Calculated properties

compound & space group & functional & remark & ω$_{max}$(Γ) [cm⁻¹] \\
\hline
V$_2$PdAg & P4/mmm, #123 & HSEsol & without LO-TO splitting & 251 \\
PtNi$_2$In & I-4m2, #119 & MACE-MPA-0 (machine-learned potential) & without LO-TO splitting & 199 \\
Au2C2N2TeSe & P3m1 & MACE-MPA-0 (machine-learned potential) & without LO-TO splitting & 2227 \\
Pb$_2$HfNbSe$_6$ & P4/mmm, #123 & MACE-MPA-0 (machine-learned potential) & without LO-TO splitting & 245 \\
Co$_3$Ti$_2$Si & P-3m1, #164 & PET-OMat-S (machine-learned potential) & without LO-TO splitting & 288 \\
Ba$_2$TlVO$_6$ & R-3, #148 & r2SCAN & doubtful; without LO-TO splitting & 749 \\
Sc$_2$AsSbO$_8$ & Cmmm, #65 & PBEsol & without LO-TO splitting & 774 \\
HfTa$_2$SiC$_3$ & R3m, #160 & SevenNet-l3i5 (machine-learned potential) & without LO-TO splitting & 703 \\
C10H9IN2O & P-1 & rVV10 & without LO-TO splitting & 3195 \\
C$_{17}$H$_{22}$B$_{10}$ & P-1, #2 & r2SCAN+D3(BJ) & doubtful: the cell isn't fully relaxed; without LO-TO splitting & 3213 \\
Ca2GaTaO6 & I4/m & SevenNet-l3i5 (machine-learned potential) & without LO-TO splitting & 818 \\
ZnSiO$_3$ (zinc metasilicate) & R-3c, #167 & MACE-MPA-0 (machine-learned potential) & without LO-TO splitting & 797 \\
CaMgAl4 & F-43m & PBEsol & without LO-TO splitting & 387 \\
Al$_4$N$_3$P & R3m, #160 & PET-OMat-S (machine-learned potential) & without LO-TO splitting & 729 \\
Co$_3$Rh$_5$ & P4/mmm, #123 & PET-OMat-S (machine-learned potential) & without LO-TO splitting & 245 \\
Y2Ru3Ag & R-3m & PET-OMat-S (machine-learned potential) & without LO-TO splitting & 256 \\